Calculated properties

freestanding (001)-oriented film of θ-phase Al₂O₃ (C2/m, 4 cation layers thick), pristine surface, indexed using lattice parameters 11.8, 2.9 and 5.6 Å | r2SCAN+rVV10 (remark: not checked against measurements; it may have no barrier to the lower form; only metastable) | mean bond length of O bound to 2 cations (at the face with the higher vacuum level) 1.67 Å | mean Bader charge of O bound to 2 cations (at the face with the higher vacuum level) -1.61 e | mean bond length of O bound to 3 cations (at the face with the higher vacuum level) 1.86 Å | mean Bader charge of O bound to 3 cations (at the face with the higher vacuum level) -1.66 e | mean bond length of O bound to 4 cations (at the face with the higher vacuum level) 1.98 Å | mean Bader charge of O bound to 4 cations (at the face with the higher vacuum level) -1.68 e